Simulation summary

formula	space group	system	theory	remark	average phonon-defect scattering rate at 2 THz [ns⁻¹]	average phonon-defect scattering rate at 3 THz [ns⁻¹]	average phonon-defect scattering rate at 4 THz [ns⁻¹]	average phonon-defect scattering rate at 6 THz [ns⁻¹]	average phonon-defect scattering rate at 8 THz [ns⁻¹]	average phonon-defect scattering rate at 12 THz [ns⁻¹]
4H-SiC	P63mc	Ru on C's site, 4H polytype, quasi-cubic (k) C site, neutral, 1e20 defects/cm³	PBEsol (partly with r²SCAN force constants) + T-matrix and Boltzmann transport	the same calculation in r2SCAN missed its lab check; from a small supercell, whose images affect the defect strongly	300	530	32	42	130	120